Compound	Space group	Functional	Enthalpy of formation [eV/atom]	experiment
titanium niobium arsenide Ti₂NbAs₂	P4/mbm	r²SCAN	-0.83	-
IrCu4Zn4	I4/mmm	r²SCAN	-0.11	-
SrSeO₄ (strontium selenate)	I4₁/amd	r²SCAN	-1.83	SrSeO4 (P21/c): formation enthalpy -1143 kJ/mol (298 K)
nickel gold phosphide Ni₃AuP₈	R-3	r²SCAN	-0.31	-
Y6SbAs2Se3	C2/m	r2SCAN+rVV10	-1.90	-
PuPdGa	P63/mmc	r²SCAN	-0.70	-
Ba6IrAg2	P21/c	r²SCAN	-0.23	-
CaRh₆Ge₃Sb	P-6m2	r²SCAN	-0.66	-
CaLaY2S4	P2/m	r²SCAN	-2.34	-
Sc₂HfRu₃ intermetallic	P-3m1	r²SCAN	-0.70	-
KTlZnCl6	P312	r2SCAN+rVV10	-1.41	-
NiAmAtO₆	P312	r2SCAN+U	-1.43	-
K₂Fe(SO₄)F₃	Pbcn	r2SCAN+U	-2.35	-
Zn₄P₆N₁₂S	I-43m	r²SCAN	-0.69	-
Mg2AgAl3	R-3m	r²SCAN	-0.05	-
lanthanum rhenium oxide La₃ReO₈	Cmcm	r²SCAN	-3.09	-
Ba3Au3In8	C2/m	r²SCAN	-0.54	-
magnesium manganese oxide Mg₅MnO₆	C2/m	r2SCAN+U	-2.85	-
FeMoTe2	P3m1	r2SCAN+rVV10	-0.06	-
CsMn2V2O7Cl	Pma2	r2SCAN+U	-2.31	-
NaMnIBr2	P21/m	r2SCAN+U+rVV10	-1.31	-
Ca₂MgWO₆ (calcium magnesium tungstate)	I4/m	r²SCAN	-2.98	-
Zr₃Co₇Cu₂ intermetallic	R-3m	r²SCAN	-0.16	-
strontium rhodium oxide Sr₂RhO₃	Immm	r²SCAN	-2.29	-
calcium cobalt tin germanide CaCo₄Sn₄Ge₂	I-42m	r²SCAN	-0.12	-
calcium iron molybdenum oxide Ca₂FeMoO₆	C2/m	r2SCAN+U	-2.52	-
NbCoCuAl intermetallic	F-43m	r²SCAN	-0.26	-
Ru₅PdAl₆ intermetallic	Immm	r²SCAN	-0.80	-
Ba₂AuZn intermetallic	P4/mmm	r²SCAN	-0.45	-
Sc₄AsS₄	I4/m	r²SCAN	-2.01	-
Ta₅Nb₄Sn₂ intermetallic	P-1	r²SCAN	-0.02	-
La₃Ni₂Si₂N₃	I4/mmm	r²SCAN	-1.27	-